Calculated properties

## RhCu₂ (space group No. 164)
PBEsol results
formation enthalpy: 0.05 eV atom⁻¹

## ZrTa₂Al₄ (space group No. 139)
SevenNet-0 (machine-learned potential) results
formation enthalpy: -0.33 eV atom⁻¹